At the RPBE level, intermetallic BaPtSn (P-6m2, #187) shows a density of states within about 0.2 eV of the Fermi level of 0.821 states/eV per atom and a mean Fermi velocity of 4.243 10⁵ m/s.